With DFT (PBEsol), we obtain for Ti_Si at the (101) twin boundary in C54 TiSi$_2$ (one antisite atom per 0.80 nm², with a the shortest axis and c the longest) (remark: not checked against measurements) a segregation energy from a substitutional site in bulk TiSi2 (negative if bound) (most stable site) of -0.64 eV.